First-principles data

[r²SCAN] coherent Ir(111)/Ru(0001) interface doped with W, one solute atom per 0.77 nm², matched at 1:1 surface cells, rotated by 0°, Ru strained by 0.5% and 0.5% (remark: not checked against measurements; an idealized interface, with no sites tried inside the Ru; the conductor would break within itself first): FS segregation energy on the Ru side of the fracture (reference: substitutional solute in bulk Ir, negative = bound) = 2.89 eV
[r²SCAN] periclase (magnesia), Nb_Mg center, net spin 0 μB at charge +3 and 1 μB at charge +2 (remark: such energies were too low in their lab check): vertical transition energy for radiative electron capture, initial charge state +3 = 2.50 eV, vertical absorption energy for exciting an electron from the defect at charge +2 to the conduction band = 4.90 eV, vertical photoluminescence energy for hole capture at charge +2 = 0.79 eV, vertical photoionization energy for hole emission from charge state +3 = 3.19 eV
[r2SCAN with HSE06 band edges + a polaron self-interaction correction] rutile GeO2 in P4_2/mnm, Gd on the Ge site, optimal growth conditions for doping, Gd at -8.31 eV and Ge at -3.25 eV on a chemical-potential scale where the pure elements are 0 (remark: the guest's 4f shell is frozen; not checked against measurements): formation energy (charge 0, Fermi level at VBM) = 5.13 eV
[LAK on r2SCAN geometries] amorphous In-Ga-Zn-O (In:Ga:Zn = 5:1:6), O atom (neighbours Zn at 1.96 Å (which has 4 O), Zn at 1.98 Å (4 O), Zn at 2.03 Å (4 O), In at 2.20 Å (5 O); 2.44 Å from the defect) at an O vacancy (charge 0; the missing O was bonded to 2 In and 2 Zn; nearest metals In at 1.6 Å, In at 1.9 Å, Zn at 2.3 Å, Zn at 2.7 Å and Zn at 2.9 Å) (remark: such values missed their lab check; a learned potential made the glass): nuclear quadrupole coupling constant C_Q of ¹⁷O = 1.94 MHz, quadrupolar asymmetry = 0.88